Simulation summary

According to r²SCAN, CaY2Au2ZnIn3 (Imm2, No. 44) has an E_f of -0.74 eV atom⁻¹.